[rev-vdW-DF2] adsorbed Mo(cyclo-CCHCHCHCH) on the (321) facet of molybdenum: nearest-neighbour distance from adsorbate Mo to surface Mo = 2.44 Å, d(C_ads–Mo_surf), shortest = 2.15 Å, d(H_ads–Mo_surf), shortest = 2.10 Å, largest C-C bond length inside the adsorbate = 1.55 Å, carbon–hydrogen bond length in the adsorbate = 1.14 Å, longest molybdenum-carbon bond length in the adsorbate = 2.50 Å